Simulation summary

Q: What does r²SCAN give for the 96 O atoms in InGaZnO4 quenched into the amorphous state at 270 K ps⁻¹ (undefected host, quenched structure no. 7) (remark: such values missed their lab check; a learned potential made the glass)?
A: The mean size of the quadrupole coupling C_Q of ¹⁷O (over all) is 3.76 MHz, the mean size of the quadrupole coupling C_Q of ¹⁷O (over the 46 bonded to 3 metals) is 4.94 MHz and the mean size of the quadrupole coupling C_Q of ¹⁷O (over the 48 bonded to 4 metals) is 2.70 MHz.

Task: estimate the r²SCAN result for the 105 O atoms in In-Ga-Zn oxide (amorphous, 10:1:1 metal atomic ratio) (undefected host, quenched structure no. 4) (remark: such values missed their lab check; a learned potential made the glass).
Answer: mean size of the quadrupole coupling C_Q of ¹⁷O (over all) 3.16 MHz, mean size of the quadrupole coupling C_Q of ¹⁷O (over the 40 bonded to 3 metals) 4.71 MHz and mean size of the quadrupole coupling C_Q of ¹⁷O (over the 65 bonded to 4 metals) 2.20 MHz